{"formula": "Fe3Pt2Ni", "sg": "P4/mmm, No. 123", "xc": "HSE06", "remark": "doubtful: it includes the strain energy of another functional's geometry", "E_form [eV atom⁻¹]": -0.4}
{"formula": "ordered Mo0.75W0.25Te2", "sg": "Pm, No. 6", "xc": "rev-vdW-DF2", "remark": "doubtful: it includes the strain energy of another functional's geometry", "E_form [eV atom⁻¹]": -0.1}
{"formula": "FePd2Se2", "sg": "Ibam", "xc": "PBEsol", "E_form [eV atom⁻¹]": -0.3}
{"formula": "ZrS2Br2", "sg": "P-1", "case": "sheet, 1 layer", "xc": "r2SCAN+D3(BJ)-ATM", "E_form [eV atom⁻¹]": -1.5}
{"formula": "NiSiSe", "sg": "Pca2_1, No. 29", "xc": "LDA", "remark": "doubtful: it includes the strain energy of another functional's geometry", "E_form [eV atom⁻¹]": -0.4}
{"formula": "MnFe3Au8Zn4", "sg": "Pm-3m", "xc": "MACE-MPA-0 (machine-learned potential)", "E_form [eV atom⁻¹]": 0.0}
{"formula": "CdZn4Se2Te3", "sg": "Cm, No. 8", "xc": "vdW-DF2", "remark": "doubtful: it includes the strain energy of another functional's geometry", "E_form [eV atom⁻¹]": -0.5}
{"formula": "Ni5AlSe2", "sg": "I4/mmm, No. 139", "case": "freestanding sheet, 1-layer slab", "xc": "r2SCAN+D3(BJ)", "E_form [eV atom⁻¹]": -0.4}